Computed values

r²SCAN+U predicts that Rb6Co2O7 (P21/c) has a maximum magnetic moment on an individual atom of 2.91 μ_B, a magnetization of 0.00 T and an energetic preference for ferromagnetism over the lowest-lying alternative ordering of -150 meV per magnetic atom.